Calculated properties

1. Ga5IrLa (space group P4/mmm, tetragonal): r2SCAN meta-GGA DOS near EF (about ±0.2 eV) 0.291 states/eV per atom
2. Tl2CaO2 (space group R-3m, rhombohedral): rev-vdW-DF2 calculated direct gap Eg,dir 1.753 eV
3. Lu6CoO12 (space group R-3): DFT (PBEsol) min. optical phonon freq. at Γ (imag. as negative) 88.74 1/cm
4. SrBa2S3 (space group P-3m1, trigonal): DFT-LDA hole conductivity effective mass (directional harmonic mean) 0.514 mₑ, Hill shear modulus 29.78 GPa, VRH-averaged elastic modulus E 75.25 GPa, elastic stiffness coefficient c11 89.47 GPa, elastic stiffness coefficient c12 29.03 GPa